compound  symmetry  system  experimental value  theory  result
tetragonal Ta2AgAl5  P4/mmm, tetragonal  neutral Ag vacancy (V_Ag), 32-atom cell  -  r2SCAN  near-Fermi-level density of states (DOS, window half-width ≈ 0.4 eV) 0.525 states/eV per atom
rock-salt TiN  -  (001) facet, 10.6 Å film  TiN (Fm-3m): work function = 4.5 eV  PBEsol  workfunction 3.01 eV